Computed values

LDA run on beta-silicon nitride (space group P6₃/m), sheared by +3.38% between the [0001] and [112̄0] axes finished: frequency of the lowest Γ-point optical mode (negative values denote imaginary frequencies) = 179.1 cm⁻¹
PBEsol run on FeCo₃Pd₂ (space group P2/m), lattice parameters set to FeCo₃Ni₂ values finished: frequency of the lowest Γ-point optical mode (negative values denote imaginary frequencies) = 111.1 cm⁻¹
r²SCAN+D4 run on strontium pyrophosphate (space group C2/m), sheared by +3.38% between the [001] and [010] axes finished: frequency of the lowest Γ-point optical mode (negative values denote imaginary frequencies) = 41.53 cm⁻¹, relative permittivity εr (electronic contribution, averaged over directions) = 2.577, directionally averaged long-wavelength refractive index = 1.605
r2SCAN run on Cu₂NiO₂ (space group P3̄m1) (remark: doubtful) finished: frequency of the lowest Γ-point optical mode (negative values denote imaginary frequencies) = 35.60 cm⁻¹
PBEsol run on InGa4Sb5 (space group R3m), +1.2% biaxial strain in the (0001) plane finished: frequency of the lowest Γ-point optical mode (negative values denote imaginary frequencies) = 28.61 cm⁻¹
LDA run on Sn2TiSe6 (space group R-3) (remark: doubtful: it relaxed to a cell whose proportions differ from the given one's by over 8%) finished: frequency of the lowest Γ-point optical mode (negative values denote imaginary frequencies) = 44.06 cm⁻¹
PBEsol run on Ge5Si3C6 (space group Cm) finished: frequency of the lowest Γ-point optical mode (negative values denote imaginary frequencies) = 90.13 cm⁻¹
r²SCAN+D4 run on Na₃AuTe₂ (space group R3̄c) finished: frequency of the lowest Γ-point optical mode (negative values denote imaginary frequencies) = 41.17 cm⁻¹, relative permittivity εr (electronic contribution, averaged over directions) = 5.095, directionally averaged long-wavelength refractive index = 2.257, birefringence (ne − no) = 0.662